DFT results

- HgMgLi₂F₈ (space group Cmmm): r²SCAN E_f -2.39 eV per atom
- C3H12NNaO8P2 (space group P-1): r2SCAN+rVV10 average Bader volume of Na 8.2 Å^3, average Bader volume of C 7.9 Å^3, average Bader volume of P 3.6 Å^3, average Bader volume of O 17.4 Å^3, average Bader volume of N 13.2 Å^3, average Bader volume of H 3.2 Å^3
- Sn₂Zn₂CaSr (space group P3̄m1): r²SCAN solar absorptivity of the opaque material 47 %, daylight transmittance of a 10 nm film 19 %, width of the hyperbolic region 0.00 eV, ⟨ε2^inter⟩ (800–2500 nm) 13
- CuFe₂P₄O₁₄ (space group P2₁/c): r2SCAN+U electron effective mass 19.00 m_e